Simulation summary

## missing O atom near the interface of an Al2O3 film on In0.5Ga0.5As(110), 5.5 Å into the amorphous Al2O3 from interface 2, the lower (110) face of In0.5Ga0.5As against Al2O3, at a site bonded to 3 Al
HSE06 results
remark: one site in one model
total spin magnetisation in charge state 0: 0.00 Bohr magnetons
minimum Al–Al distance across the vacancy (q = 0): 2.79 Å